Computed values

According to HSE06, MgSnZn2O4 in Pmm2, no. 25 has a calculated smallest direct gap of 2.238 eV.